Simulation summary

With HSE06 on r²SCAN geometries, we obtain for an O atom (bonded to 3 Ga; 2.78 Å from the defect) at an O vacancy holding one H (charge +1; as H on metal; the missing O was bonded to 3 Ga; nearest metals Ga at 1.8 Å, Ga at 2.0 Å, Ga at 2.3 Å, Ga at 3.1 Å and Ga at 3.2 Å) in Ga$_2$O$_3$ in the amorphous state (remark: such values missed their lab check; a learned potential made the glass) a ¹⁷O C_Q of 5.55 MHz.

Calculations on the reaction Si-O + HF → Si-F + H-O of one molecule with one Si-O bond in amorphous SiO$_2$ (OH/Si = 1/6, modeled as Si$_{36}$O$_{75}$H$_6$) (lowest-lying among such bonds considered) with rev-vdW-DF2 on r²SCAN+rVV10 geometries (remark: the same calculation in r2SCAN+rVV10 missed its lab check on reaction energies; the glass is a bond-switching model) yield a reaction energy relative to the gas-phase molecule and the pristine glass (negative = exothermic) of -0.81 eV.

With DD-PBE0, we obtain for interstitial H in amorphous In-Ga-Zn oxide (In:Ga:Zn = 2:2:1) (remark: a learned potential made the glass; not checked against measurements) an inter-site standard deviation of the lowest single-step proton migration barrier between O atoms, charge +1 of 0.21 eV.

With PBEsol with a finer k-mesh on r²SCAN+rVV10 geometries, we obtain for a slab of Pca2_1 Hf$_{0.5}$Zr$_{0.5}$O$_2$(111) in contact on both sides with the V face of short-circuited VN(111) electrodes (film thickness 6 cation planes, ordered cation arrangement, misfit strain taken up by rock-salt VN, sharp interfaces, no domain walls, P measured from cubic fluorite) (remark: the same calculation in HSE06 missed its lab check; the electrode is strained by up to 6.9%; an electrode reconstructed) a Φ$_n$ (P pointing away from the interface) of 0.91 eV, an electron barrier Φ$_e$ at the interface with positive bound polarization charge of 0.82 eV, a p-type Schottky barrier with polarisation pointing away from the interface of 3.13 eV and a hole SBH at the interface on the head side of the polarization vector of 3.23 eV.

Calculations on a surface Al atom (bonded to H and 3 O; 0.5 Å above the adsorbate-free surface's top heavy atom) beside reacted SiH3(NiPr2) (split into C6H16NSi (on Al and O) and H (on Al)) on bare α-Al2O3(0001) (coverage 0.73 per nm²) with r²SCAN+rVV10 (remark: other products may be lower) yield a d(Al–H) of 1.60 Å, a distance from Al to its nearest bonded O neighbour of 1.73 Å and a largest bonded Al–O distance of 1.78 Å.

With r²SCAN+rVV10, we obtain for the etch step *AgCl + *Cl → AgCl2(g) (the Ag is an adatom, and takes Cl from the terrace) on Ag(111) with a terrace Cl coverage of 3.5 nm⁻² (1.15 nm² supercell) a transition-state Bader charge of the reacting Cl atom of -0.55 e.

Calculations on strontium replacing gallium in GaAs (gallium arsenide) (charge state -1, off-center Sr, free-carrier scattering neglected, defect concentration 1×10²⁰ cm⁻³) with PBEsol (partly with r²SCAN force constants) + T-matrix and Boltzmann transport (remark: the same calculation in r2SCAN missed its lab check on dopants that give free carriers; from a small supercell, whose images affect the defect strongly; rough, as an atom is too loosely held to be harmonic) yield a phonon thermal conductivity at room temperature with the defect's mass mismatch but unchanged force constants of 34.9 W m-1 K-1.

Calculations on a Ga atom (bonded to 4 O at 1.80 to 1.92 Å) (the lower in coupling of 2 such) in amorphous In-Ga oxide (In:Ga = 3:1) (defect-free, quenched sample 3) with LAK on r²SCAN geometries (remark: such values missed their lab check; a learned potential made the glass) yield a ⁷¹Ga NMR quadrupolar coupling parameter C_Q of -24.8 MHz.